Formula  Symmetry  Method  Remark  DD-r²SCANH E_g(min. direct) − E_g(fundamental) [eV]
Sn4SeS3  P-1, no. 2  DD-r2SCANH with spin-orbit coupling  -  0.39
BaIn2Te4  Cccm  DD-r2SCANH with spin-orbit coupling  -  0.27
TiBa3O5  I4/mcm, no. 140  DD-r2SCANH with spin-orbit coupling  -  0.01
BiGaO3  Pcca  DD-r2SCANH with spin-orbit coupling  -  0.06
GaZnAgTe3  C2221, no. 20  DD-r2SCANH with spin-orbit coupling  -  0.00
Ba5Nb4O15  P-3m1  DD-r2SCANH with spin-orbit coupling  -  0.02
AgCdInS3  Cm  DD-r2SCANH with spin-orbit coupling  -  0.00
LaTlSe2  R-3m, no. 166  DD-r2SCANH with spin-orbit coupling  -  0.42
PrGaO3  Pnma  DD-r2SCANH  4f levels left out  0.04
Ga2Cu2TeSe3  C2, no. 5  DD-r2SCANH with spin-orbit coupling  -  0.00
InSnBr3  R3c  DD-r2SCANH with spin-orbit coupling  -  0.13
CrMgO4  Cmcm, no. 63  DD-r2SCANH  -  0.09
Zn2CdMgTe4  I-42m, no. 121  DD-r2SCANH with spin-orbit coupling  -  0.00
Sb3AsS6  Pmc21, no. 26  DD-r2SCANH with spin-orbit coupling  -  0.00
Mg3TeSe2  Cc  DD-r2SCANH with spin-orbit coupling  -  0.00
MgBF5  C2/c, no. 15  DD-r2SCANH  -  0.04
ilmenite-type VCuO3  R-3, no. 148  DD-r2SCANH with spin-orbit coupling  -  0.05
Mg4Te3Se  Pmm2, no. 25  DD-r2SCANH with spin-orbit coupling  -  0.00
perovskite SnCaO3  -  DD-r2SCANH with spin-orbit coupling  -  0.09
Cd2HgS3  Cc, no. 9  DD-r2SCANH with spin-orbit coupling  -  0.00
Bi4MgO9  P2/c  DD-r2SCANH with spin-orbit coupling  -  0.18
zinc-blende CdTe  F-43m  DD-r2SCANH with spin-orbit coupling  -  0.00
GaIn3O6  R-3, no. 148  DD-r2SCANH with spin-orbit coupling  -  0.07
chalcopyrite SnMgAs2  I-42d, no. 122  DD-r2SCANH with spin-orbit coupling  -  0.00